Formula & Symmetry & System & Functional & Remark & Result \\
\hline
Au3NbSeTe3 & R3m, No. 160 & - & PBEsol & - & density 8.236 g/cm³; mean distance to the nearest neighbour 2.594 Å; lattice constant a 8.568 Å; lattice constant c 10.90 Å; mean distance from the Au site to its 6 nearest neighbours 2.798 Å \\
CoGeNi3Pb & P3m1, No. 156 & - & LDA & doubtful: it includes the strain energy of another functional's geometry & energy of formation 0.01 eV/atom \\
BaAuBiSe3 & P21/m & - & r2SCAN50 & - & theoretical smallest direct gap 3.603 eV \\
Ge2NiSr & Cmcm, No. 63 & - & r2SCAN & - & longest distance from Ge to its first shell of neighbours 2.567 Å \\
C10H4F2O2Se & Pnma & - & rVV10 & - & volume 11.4 Å³/atom \\
CoNi2Sn & P4/mmm, No. 123 & - & TASK & - & density of states within about 0.2 eV of the Fermi level 1.127 states/eV per atom; mean Fermi velocity 2.276 10⁵ m/s; spin polarisation near the Fermi level -61.10 %; largest spin moment on one atom 1.694 μB \\
C6H6Se6 & P2_1/c, No. 14 & - & rVV10 & doubtful & mean electron mass 2.24 m_e \\
AgCdGaSeTe2 & Cc, No. 9 & biaxial ε∥ = -1.5%, (100) plane & PBEsol & doubtful: the gap is so narrow that the bands may be crossed or inverted & theoretical band gap 0.13 eV \\